Calculated properties

Formula  Space group  Case  Theory  Remark  Orientationally averaged effective hole mass (harmonic average) [mₑ]
BiI$_{6}$MgNa  P312  -  r²SCAN  doubtful  1.361
Ta₂AgNaN₄  P1, No. 1  external pressure of 2 GPa  GGA-PBEsol  -  1.237
C$_{4}$H$_{8}$N$_{2}$O$_{2}$Se  P-1  +0.5% (010) biaxial strain  PBEsol+D3(BJ)  -  4.243
CsNbO$_{4}$Rb$_{2}$  Ama2  -  r²SCAN  -  2.869